Calculated properties

LAK on r2SCAN geometries predicts that an O atom (bonded to 3 In; 2.92 Å from the defect) at interstitial H (charge -1; as a hydroxyl; nearest metals Zn at 2.4 Å, In at 2.5 Å, Zn at 2.6 Å, In at 2.8 Å and In at 3.1 Å) in amorphous In-Zn oxide (In:Zn = 2:1) (remark: such values missed their lab check; a learned potential made the glass; metals trap two of the electrons, and in HSE06 such forms are almost never as stable as charge +1; includes a lasting rearrangement of the glass; the sign means little, as η is near 1) has a ¹⁷O quadrupole coupling C_Q (eQV_zz/h) of 3.29 MHz.
HSE06-D3(BJ)//r2SCAN+rVV10 gives the reaction O-H* + GeBr4 → O-GeBr3* + HBr (first ligand exchange) on hydroxylated α-Al₂O₃(0001) with 15.3 bridging OH per nm² (periodic cell with a 1.37 nm² cross section) (remark: not checked against measurements) an E(pre-reaction complex) − E(surface) − E(gas-phase reactant) of -0.75 eV, an energy of the separated products relative to the separated reactants of 0.12 eV and a final-state energy with the by-product desorbed, referenced to the isolated reactants (best site found) of -0.24 eV.
LAK ΔSCF on r2SCAN geometries predicts that an In atom (neighbours O at 2.03, 2.12, 2.12, 2.25 and 2.31 Å; nearest metal Ga at 2.99 Å; 2.46 Å from the defect) at an O vacancy (charge +2; the missing O was bonded to 3 In and 1 Ga; nearest metals In at 2.4 Å, In at 2.5 Å, In at 2.5 Å, Ga at 2.5 Å and Ga at 3.2 Å) in amorphous indium gallium zinc oxide with an atomic ratio of In:Ga:Zn = 1:4:1 (remark: not checked against measurements; a learned potential made the glass; includes a lasting rearrangement of the glass; without the cell's charged background, about 0.2 eV higher per unit of positive charge) has an In 3d chemical shift in binding energy, referenced to the average of all In sites in the defect-free film of 0.17 eV.
r2SCAN+rVV10 predicts that the reaction Y(OCH3)* + F* + CH3OH(g) → Y(OCH3)2* + HF(g) at a top Y atom (originally bonded to 8 F) on YF₃ (010) (lateral cell area of 1.66 nm²) (remark: not checked against measurements) has a reaction energy of the ligand's uptake of 0.52 eV.